DFT results

Formula	Space group	Case	Functional	Remark	Result
InAs	F-43m	C on In's site at the coherent twin boundary on (111), a rotation twin, charge +1	HSE06 on r²SCAN geometries	not checked against measurements	segregation energy (on the site nearest the fault plane, negative if bound, from the side of the polar fault on which the guest's energy is lower) 0.036 eV; segregation energy (on the lowest site near the fault, negative if bound, from the side of the polar fault on which the guest's energy is lower) -0.038 eV
ZnO	P63mc	Mg on Zn's site at the prismatic stacking fault on (11-20), with a shift of 1/2[1-101], charge 0	PBEsol on r²SCAN geometries	not checked against measurements	segregation energy (on the site nearest the fault plane, negative if bound) 0.032 eV; segregation energy (on the lowest site near the fault, negative if bound) -0.012 eV